Simulation summary

## ScRhCoSi2 in #5
PET-OMat-S (machine-learned potential) results
average volume per atom: 14.7 A^3/atom

## La3TiO4Cl5 in Pnma, -1% biaxial strain in the (100) plane
HSE06 results
average volume per atom: 19.2 A^3/atom